DFT results

With r²SCAN, we obtain for intermetallic TaMo<sub>3</sub> (Cmcm, #63) a ρ of 12.06 g/cm3, an average nearest-neighbor distance ⟨d<sub>NN</sub>⟩ of 2.749 Å, an a of 6.371 Å, a lattice parameter b of 9.000 Å, a lattice parameter c of 4.502 Å and an average Mo-site bond length (8 nearest neighbors) of 2.755 Å.

Calculations on Hg<sub>4</sub>Se<sub>3</sub>S (Amm2, #38) (uniaxially strained by -3% along [010]) with r²SCAN yield an a of 4.385 Å, a lattice parameter b of 10.32 Å, a lattice parameter c of 10.55 Å, a ρ of 7.452 g/cm3, an average nearest-neighbor distance ⟨d<sub>NN</sub>⟩ of 2.598 Å and a minimum first-shell distance around S of 2.546 Å.

Calculations on In5GaP6 (P-4m2) with r²SCAN yield an a of 4.119 Å, a lattice parameter c of 17.54 Å, a ρ of 4.631 g/cm3 and an average nearest-neighbor distance ⟨d<sub>NN</sub>⟩ of 2.515 Å.

Calculations on NbWTiC3 (P3m1) with PBEsol yield a bulk modulus of 217 GPa.